First-principles data

| compound | space group | case | method | remark | result |
|---|---|---|---|---|---|
| VHfSSe3 | P3m1 | no spin | r²SCAN | doubtful: it includes the strain energy of another functional's geometry | energy relative to the ferromagnetically initialized configuration 290.3 meV per V atom |
| Cd<sub>3</sub>Br<sub>4</sub>Cl<sub>2</sub> | #2 | under biaxial strain of -3.6% in the (100) plane, other dimensions fixed | r2SCAN+D3(BJ) | - | energy relative to the unstrained structure 19.70 meV atom⁻¹; mean in-plane stress (negative in compression) -3.130 GPa |
| GaAlN<sub>2</sub> | #156 | - | HSE06 | - | theoretical minimum direct band gap 4.131 eV |
| Nb<sub>2</sub>Co<sub>2</sub>CuAg | #51 | [100]–[010] shear strain: +4.5% | r2SCAN+rVV10 | - | net magnetization 0.7 μ_B/atom |
| WS<sub>2</sub> | - | 2D sheet, +2% in-plane uniaxial strain perpendicular to the shortest lattice vector | r²SCAN | - | IP 5.9 eV |
| MoRu | #187 | under 7.5 GPa | PBEsol | - | density of states within about 0.2 eV of the Fermi energy 0.869 states/eV per atom; mean Fermi velocity ⟨v<sub>F</sub>⟩ 5.253 10⁵ m/s |
| PbSiGe<sub>2</sub> | #115 | - | PBE | without LO-TO splitting | maximum zone-center phonon frequency (no LO-TO splitting) 336 cm⁻¹ |
| BiBr3 | P6322 | -1.5% biaxial strain in the (0001) plane | GLLB-SC | - | hole effective mass (harmonic mean over directions) 1.672 m0 |